Simulation summary

Calculations on the (010) facet of monoclinic Bi₂O₂Se₃Sr₂ (C2/m) (8.1 Å film) with PBEsol yield a conduction band minimum below the vacuum level of 3.04 eV.
With r2SCAN+D4, we obtain for the (100) surface of Ag2InBS4 (I-4) (8.3 Å film) a conduction band minimum below the vacuum level of 4.39 eV.
Calculations on the (110) facet of tetragonal ordered Ba₀.₂₅Ca₀.₇₅Se (P4/mmm) (6.1 Å film) with PBEsol yield a conduction band minimum below the vacuum level of 2.33 eV.
Calculations on the (010) facet of orthorhombic Ca₂O₄Zr (Pbam) (4.9 Å film) with HSEsol yield a conduction band minimum below the vacuum level of 1.23 eV.
Calculations on the (100) facet of monoclinic GeMg₂O₈Sn₂ (C2/m) (5.0 Å film) with HISS yield a conduction band minimum below the vacuum level of 3.37 eV.
With r2SCAN+D3(BJ)-ATM, we obtain for the (010) facet of monoclinic Cd₂P₄Sr₃ (C2/m) (4.3 Å film) a conduction band minimum below the vacuum level of 2.47 eV.
Calculations on a sheet of HgSe (Pnma) (3 layers) with r2SCAN+rVV10 yield a conduction band minimum below the vacuum level of 4.61 eV.
Calculations on the (110) facet of orthorhombic AlGa₂N₃ (C222₁) (12.7 Å film) with mBEEF yield a conduction band minimum below the vacuum level of 5.65 eV.